First-principles data

Within r2SCAN+rVV10, iPrOH adsorbed on α-cristobalite SiO2(101) with 2.4 OSiMe3 and 2.4 OH per nm² (coverage 0.61 per nm², intact) (remark: one of several forms of this termination) is found to have a smallest H-acceptor separation among surface-donated O-H···O hydrogen bonds of 1.71 angstrom and a largest Δr(C–O) upon adsorption of 0.010 angstrom.